Calculated properties

- Mn$_3$Si in Pm-3n: r2SCAN formation enthalpy -0.17 eV atom⁻¹; vs observed: Mn3Si (Fm-3m): formation enthalpy -137 kJ/mol (298 K)